{"compound": "MoNiP", "space_group": "P6̄2m, No. 189", "system": "r2SCAN structure", "method": "LAK + Boltzmann transport with a constant mean free path", "remark": "the same calculation in r2SCAN missed its lab check", "nH(295 K) from the magnitude of the mean Hall coefficient [×10²² cm⁻³]": 1.03, "Hall mobility per nm of mean free path at 295 K [cm²/(V s)]": 3.62}
{"compound": "CrB-type nickel monoboride", "system": "r2SCAN structure, axes a < c < b", "method": "LAK", "Fermi velocity averaged over the Fermi surface [×10⁵ m/s]": 5.80}
{"compound": "gas-phase dissociative ionization e⁻ + AlH2(nBu) → AlH(nBu) + H⁺ + 2 e⁻", "method": "ωB97M-V//ωB97X-D3(BJ)", "remark": "not checked against measurements", "0 K thermochemical threshold energy [eV]": 17.14}
{"compound": "cubic yttrium oxide", "space_group": "Ia3̄, No. 206", "system": "Hᵢ defect, in its lowest form at each charge", "method": "HSE06", "remark": "not checked against measurements", "transition level ε(+/-) measured from the VBM [eV]": 3.49, "pressure coefficient of ε(+1/-1) − EV [meV/GPa]": 3, "pressure coefficient of EC − ε(+1/-1) [meV/GPa]": 26}